AgCuAl [P3m1] by PBE → mean Fermi velocity ⟨v<sub>F</sub>⟩ 9.301 10⁵ m/s
Mo1 S2 Se2 W1 [P-6m2], +3.6% equibiaxial strain in (0001) by optB86b-vdW → E<sub>strained</sub> − E<sub>unstrained</sub> 35.88 meV per atom, mean in-plane stress (negative in compression) 7.862 GPa
Hf3 O8 Zr1 [C222] by PBEsol (remark: doubtful) → hole effective mass (harmonic mean over directions) 1.093 m₀
SiO2 [Pna21] by vdW-DF2 → computed band gap E<sub>g</sub> 5.57 eV; vs lab value: SiO2 (quartz, P3121): band gap 9.0 eV (approximate)